DFT results

1. carbon [#227], (S_C + H_i) complex, spin-polarized, total moment 1 μB at charge state 0 and 0 μB at charge state -1: r2SCAN meta-GGA (remark: one charge would lose its carrier to a band; such energies were too low in their lab check) vertical emission energy for radiative capture of a hole by the defect in charge state -1 4.34 eV
2. hydroxylated α-cristobalite SiO2(101) (single silanols, 4.9 OH/nm²), band of the O-H stretch of hydrogen-bonded OH bonded to Si (2 modes per cell) at the reacting site before the step Hf-O-H* + GaMe3 → Hf-O-GaMe2* + CH4 (earlier: HfCl4 binds at O-H and loses Cl as HCl, then H2O replaces the grafted group's Cl with OH, releasing HCl (three times)), computational cell 1.6 nm² in area: DFT (PBEsol) (remark: not checked against measurements; rough, from few k-points) in-plane infrared intensity Ix + Iy per cell 3400 km/mol
3. a Ge dangling bond (backed by two Ge and one O) near the interface of SiO2 on Ge(001), 0.6 Å into the Ge from interface 1, total charge 0, reaction: Ge• + NH3 → Ge-NH2 + H: r2SCAN + transition-state theory with a kT/h prefactor (remark: one path at one site in one model; the bonds that change differ from those named; the released atom ends up bonded, not free; not checked against measurements) log10(k_rev/s⁻¹) with zero-point energy correction at 125 °C 9.6, log10(k_rev/s⁻¹) with zero-point energy correction at 400 °C 11.2
4. W(NtBu)2(NMe2)2 adsorbed on Si0.5Ge0.5(100), with OH on each dimer's Si and H on its Ge, on alternate sides of the row, molecularly adsorbed at 0.41 per nm²: r2SCAN+rVV10 (remark: one random arrangement of the alloy) adsorption-induced deformation energy of the surface 0.09 eV, adsorbate distortion energy 0.09 eV, interaction energy of the deformed adsorbate and surface -1.15 eV, E_ads,nl (nonlocal dispersion part of the adsorption energy) -0.63 eV